Simulation summary

r2SCAN+rVV10 run on CuPb2TeO6 (space group I4/m) finished: max. atomic moment = 0.67 Bohr magnetons, saturation magnetic polarisation Js = 0.00 T, ferromagnetic stabilization energy relative to the lowest competing magnetic order = -4 meV per magnetic atom
DFT (r2SCAN) run on Ni2K5O6 (space group Immm) finished: cell volume per atom = 17.7 Å^3/atom